{"formula": "O₂* on Al/Cu-terminated θ-CuAl₂(101)", "xc": "detailed balance with unit sticking on r2SCAN+rVV10//rev-vdW-DF2", "remark": "the same calculation in rev-vdW-DF2 missed its lab check on binding energies; some starts fell apart, so it may be short-lived", "log10 of the desorption rate constant in s⁻¹ at 200 °C": -14.9, "log10 of the desorption rate constant in s⁻¹ at 300 °C": -9.5, "log10 of the desorption rate constant in s⁻¹ at 400 °C": -5.6}
{"formula": "Al(CH3)Cl2 adsorbed on Al-terminated D023-ZrAl3(110)", "xc": "detailed balance with unit sticking on optB88-vdW//rev-vdW-DF2", "remark": "the same calculation in rev-vdW-DF2 missed its lab check on binding energies", "log10 of the desorption rate constant in s⁻¹ at 200 °C": -2.6, "log10 of the desorption rate constant in s⁻¹ at 300 °C": 0.8, "log10 of the desorption rate constant in s⁻¹ at 400 °C": 3.1}
{"formula": "CH3C(CH2)NH2 adsorbed on Pt(111)", "xc": "detailed balance with unit sticking on r2SCAN+rVV10//rev-vdW-DF2", "remark": "the same calculation in rev-vdW-DF2 missed its lab check on binding energies", "log10 of the desorption rate constant in s⁻¹ at 200 °C": -6.0, "log10 of the desorption rate constant in s⁻¹ at 300 °C": -1.6, "log10 of the desorption rate constant in s⁻¹ at 400 °C": 1.5}
{"formula": "Hdmap adsorbed on Al/Cu-terminated η2-CuAl(001) (axes b < c < a)", "case": "Hdmap: 1-dimethylamino-2-propanol", "xc": "detailed balance with unit sticking on r2SCAN+rVV10//rev-vdW-DF2", "remark": "the same calculation in rev-vdW-DF2 missed its lab check on binding energies", "log10 of the desorption rate constant in s⁻¹ at 200 °C": 1.4, "log10 of the desorption rate constant in s⁻¹ at 300 °C": 4.4, "log10 of the desorption rate constant in s⁻¹ at 400 °C": 6.4}
{"formula": "MoOBr₃ adsorbate on Mo₅Si₃(110), Si-terminated", "xc": "detailed balance with unit sticking on RPBE//rev-vdW-DF2", "remark": "the same calculation in rev-vdW-DF2 missed its lab check on binding energies", "log10 of the desorption rate constant in s⁻¹ at 200 °C": 1.7, "log10 of the desorption rate constant in s⁻¹ at 300 °C": 4.8, "log10 of the desorption rate constant in s⁻¹ at 400 °C": 7.0}
{"formula": "CH₃F adsorbate on Ni₂Al₃(101̄1), Al-terminated", "xc": "detailed balance with unit sticking on rev-vdW-DF2", "remark": "this method missed its lab check on binding energies", "log10 of the desorption rate constant in s⁻¹ at 200 °C": 11.4, "log10 of the desorption rate constant in s⁻¹ at 300 °C": 11.8, "log10 of the desorption rate constant in s⁻¹ at 400 °C": 12.1}
{"formula": "MoO2I adsorbed on Mo/Si-terminated tetragonal MoSi2(110)", "xc": "detailed balance with unit sticking on r2SCAN+rVV10//rev-vdW-DF2", "remark": "the same calculation in rev-vdW-DF2 missed its lab check on binding energies", "log10 of the desorption rate constant in s⁻¹ at 200 °C": -33.6, "log10 of the desorption rate constant in s⁻¹ at 300 °C": -24.5, "log10 of the desorption rate constant in s⁻¹ at 400 °C": -18.2}
{"formula": "cyclo[CH₂CH₂CH₂CHCH] surface species on rhodium (100)", "xc": "detailed balance with unit sticking on r2SCAN+rVV10//rev-vdW-DF2", "remark": "the same calculation in rev-vdW-DF2 missed its lab check on binding energies", "log10 of the desorption rate constant in s⁻¹ at 200 °C": -3.4, "log10 of the desorption rate constant in s⁻¹ at 300 °C": 0.2, "log10 of the desorption rate constant in s⁻¹ at 400 °C": 2.7}
{"formula": "CH₂CHNCH₂ adsorbate on NiAl(100), Al-terminated", "xc": "detailed balance with unit sticking on rev-vdW-DF2", "remark": "this method missed its lab check on binding energies", "log10 of the desorption rate constant in s⁻¹ at 200 °C": -16.6, "log10 of the desorption rate constant in s⁻¹ at 300 °C": -10.4, "log10 of the desorption rate constant in s⁻¹ at 400 °C": -6.1}
{"formula": "Si₂Cl₆* on TiSi₂(131) (C54 phase, Si/Ti termination, cell with a < b < c)", "xc": "detailed balance with unit sticking on optB88-vdW//rev-vdW-DF2", "remark": "the same calculation in rev-vdW-DF2 missed its lab check on binding energies", "log10 of the desorption rate constant in s⁻¹ at 200 °C": 4.0, "log10 of the desorption rate constant in s⁻¹ at 300 °C": 6.2, "log10 of the desorption rate constant in s⁻¹ at 400 °C": 7.7}
{"formula": "C2H2 adsorbed on Co/Si-terminated CoSi2(110)", "xc": "detailed balance with unit sticking on rev-vdW-DF2", "remark": "this method missed its lab check on binding energies", "log10 of the desorption rate constant in s⁻¹ at 200 °C": -10.1, "log10 of the desorption rate constant in s⁻¹ at 300 °C": -5.3, "log10 of the desorption rate constant in s⁻¹ at 400 °C": -2.0}